DFT results

TlZn3GaO6 (R3m) | r2SCAN | density 7.05 g/cm^3 | energy relative to competing phases 28 meV/atom | atomization energy per atom 3.93 eV atom⁻¹
La2Cd6Sn3 (P-62m) | r2SCAN | density 7.60 g/cm^3 | energy relative to competing phases 21 meV/atom | atomization energy per atom 2.59 eV atom⁻¹ | density of states at the Fermi energy 0.14 per eV per atom